Computed values

When the (110) surface of RhNiCuGa [F-43m] (10.2 Å film) is calculated with HSE06 hybrid DFT, the work function Φ is 4.79 eV.
When a neutral H interstitial defect in intermetallic RhNi₄CuAl₆ [Amm2, orthorhombic] (24-site supercell) is calculated with BEEF-vdW, the density of states within about 0.4 eV of the Fermi energy is 0.353 states/eV per atom.
When the (100) surface plane of lanthanum palladium manganese germanide (LaPdMnGe₂) [I4̄m2, tetragonal] (4.2 Å slab) is calculated with LDA+SOC, the density of states within about 0.2 eV of the Fermi energy is 0.936 states/eV per atom, the max. atomic spin moment m_s is 3.006 Bohr magnetons and the largest orbital moment magnitude on any atom is 0.023 Bohr magnetons.
When a Na substitutional on Ca in intermetallic SrCaPb [Pnma, orthorhombic] (with 25% sodium) is calculated with HSE06 hybrid DFT, the calculated width of the largest electronic gap close to E_F is 0.621 eV and the calculated E_gap (HOMO-LUMO) is 0.000 eV.
When the (110) surface plane of intermetallic Au₅AgZn₄ [P4/mmm, tetragonal] (8.6 Å slab) is calculated with r2SCAN meta-GGA, the mean nearest-neighbor separation is 2.658 angstrom, the z_max − z_min of the slab's atomic positions is 7.095 angstrom and the minimum nearest-neighbour distance is 2.597 angstrom.
When neutral Rh on the Zn site in intermetallic ScRhZn₄ [F4̄3m, cubic] (24-site supercell) is calculated with r2SCAN meta-GGA, the average outward relaxation of the first-neighbor shell around the defect is 0.017 angstrom and the maximum displacement of a host atom from its unrelaxed position is 0.128 angstrom.
We ran DFT-LDA on a thin film exposing the (010) face of intermetallic Mn₅Fe (approximately 11 Å thick) (remark: doubtful) and found that its work function Φ is 5.14 eV.
When a Re substitutional on Zn in ilmenite-type GeO₃Zn [R3̄, rhombohedral] (1 out of 8) is calculated with HSE06 hybrid DFT (remark: doubtful: it includes the strain energy of another functional's geometry), the ΔE_sub is 5.10 eV.